{"formula": "(001) Zr₂TiN surface", "sg": "Immm", "xc": "r2SCAN meta-GGA", "adsorption energy of F by r2SCAN [eV]": -3.043}
{"formula": "(201) ordered Ta₀.₂₅Nb₀.₇₅C surface", "sg": "Cmmm", "xc": "r2SCAN meta-GGA", "adsorption energy of F by r2SCAN [eV]": -1.567}
{"formula": "(001) Hf₂GaSb₃ surface", "sg": "P4̄m2", "xc": "r2SCAN meta-GGA", "adsorption energy of F by r2SCAN [eV]": -0.742}
{"formula": "CaAl2Si2", "sg": "P-3m1", "case": "(0001) surface, slab: large", "xc": "r2SCAN meta-GGA", "adsorption energy of F by r2SCAN [eV]": -1.12}
{"formula": "(101̄2) HfZr₂C₃ surface", "sg": "P3̄m1", "xc": "r2SCAN meta-GGA", "adsorption energy of F by r2SCAN [eV]": -0.982}
{"formula": "(111̄) NiPdSi₂ surface", "sg": "P2₁/m", "case": "slab: large", "xc": "r2SCAN meta-GGA", "adsorption energy of F by r2SCAN [eV]": -1.321}
{"formula": "(010) LaCu₃ surface", "sg": "Cmcm", "case": "slab: large", "xc": "r2SCAN meta-GGA", "adsorption energy of F by r2SCAN [eV]": -2.833}
{"formula": "(116) NbIr₂ surface", "sg": "I4₁/amd", "xc": "r2SCAN meta-GGA", "adsorption energy of F by r2SCAN [eV]": -1.585}
{"formula": "(111) Hf₆C₅O surface", "sg": "C2/m", "xc": "r2SCAN meta-GGA", "adsorption energy of F by r2SCAN [eV]": -2.898}
{"formula": "TiNb₂C₃", "sg": "C2/m", "xc": "r2SCAN meta-GGA", "adsorption energy of F by r2SCAN [eV]": -1.115}
{"formula": "(191) Nb₅Ga₁₃ surface", "sg": "Cmmm", "xc": "r2SCAN meta-GGA", "adsorption energy of F by r2SCAN [eV]": -1.673}
{"formula": "(100) Hf₂ZrN surface", "sg": "Cmmm", "xc": "r2SCAN meta-GGA", "adsorption energy of F by r2SCAN [eV]": -3.075}
{"formula": "HfZrIr", "sg": "Fmmm", "case": "slab: large", "xc": "r2SCAN meta-GGA", "adsorption energy of F by r2SCAN [eV]": -2.803}
{"formula": "Zr5Ga3", "sg": "I4/mcm", "case": "(101) surface", "xc": "r2SCAN meta-GGA", "adsorption energy of F by r2SCAN [eV]": -2.965}
{"formula": "Zr₅BN₄", "sg": "I4/m", "xc": "r2SCAN meta-GGA", "remark": "−2.32 eV on another face", "adsorption energy of F by r2SCAN [eV]": -2.048}
{"formula": "(101̄0) AlTi₃N₂ surface", "sg": "P6₃/mmc", "xc": "r2SCAN meta-GGA", "adsorption energy of F by r2SCAN [eV]": -2.26}
{"formula": "(101̄) Fe₃Al₂Si₃ surface", "sg": "P1̄", "case": "slab: large", "xc": "r2SCAN meta-GGA", "adsorption energy of F by r2SCAN [eV]": -1.864}
{"formula": "NbMn2Ni9", "sg": "P4/mmm", "case": "(113) surface", "xc": "r2SCAN meta-GGA", "adsorption energy of F by r2SCAN [eV]": -1.666}
{"formula": "(101̄0) InTi₃N₂ surface", "sg": "P6₃/mmc", "xc": "r2SCAN meta-GGA", "adsorption energy of F by r2SCAN [eV]": -1.978}
{"formula": "IrCu3", "sg": "R-3m", "case": "(0001) surface, slab: large", "xc": "r2SCAN meta-GGA", "adsorption energy of F by r2SCAN [eV]": -0.514}
{"formula": "(0001) Zr₄SiC₃ surface", "sg": "P6₃/mmc", "case": "slab: large", "xc": "r2SCAN meta-GGA", "adsorption energy of F by r2SCAN [eV]": -3.31}
{"formula": "(102) MnNiAl₂ surface", "sg": "P4/mmm", "xc": "r2SCAN meta-GGA", "adsorption energy of F by r2SCAN [eV]": -1.585}
{"formula": "(001) Mg₂AgAl surface", "sg": "Cmcm", "xc": "r2SCAN meta-GGA", "adsorption energy of F by r2SCAN [eV]": -2.051}
{"formula": "MgZr₅N₆", "sg": "C2/m", "xc": "r2SCAN meta-GGA", "adsorption energy of F by r2SCAN [eV]": -2.556}
{"formula": "(210) TiGe surface", "sg": "Pnma", "xc": "r2SCAN meta-GGA", "adsorption energy of F by r2SCAN [eV]": -1.496}
{"formula": "(113) Ti₆ON₂ surface", "sg": "P4₂/mnm", "case": "slab: large", "xc": "r2SCAN meta-GGA", "adsorption energy of F by r2SCAN [eV]": -2.987}
{"formula": "(0001) Ti₄NbGe₃ surface", "sg": "P3̄1m", "case": "slab: large", "xc": "r2SCAN meta-GGA", "adsorption energy of F by r2SCAN [eV]": -2.693}
{"formula": "(100) TbFe₂B₂ surface", "sg": "I4/mmm", "case": "slab: large", "xc": "r2SCAN meta-GGA", "adsorption energy of F by r2SCAN [eV]": -2.727}
{"formula": "Nb4ZnGaC2", "sg": "P-6m2", "case": "(0001) surface", "xc": "r2SCAN meta-GGA", "adsorption energy of F by r2SCAN [eV]": -2.267}
{"formula": "(101̄2) YHf₂N₃ surface", "sg": "P3̄m1", "xc": "r2SCAN meta-GGA", "adsorption energy of F by r2SCAN [eV]": -2.886}
{"formula": "(107) Fe₃Ir₄ surface", "sg": "I4/mmm", "xc": "r2SCAN meta-GGA", "adsorption energy of F by r2SCAN [eV]": -1.224}
{"formula": "Hf2TiN3", "sg": "I4/mmm", "case": "(001) surface", "xc": "r2SCAN meta-GGA", "adsorption energy of F by r2SCAN [eV]": -2.389}